In the lab, F8Na3Np (I4/mmm) shows a formation enthalpy of -3714 kJ/mol (298.15 K, derived from reaction data). r2SCAN gives F8Na3Np in I4/mmm a formation energy per atom of -3.36 eV atom⁻¹. r2SCAN predicts that Th2CH in P3m1 has a formation energy per atom of -0.49 eV atom⁻¹.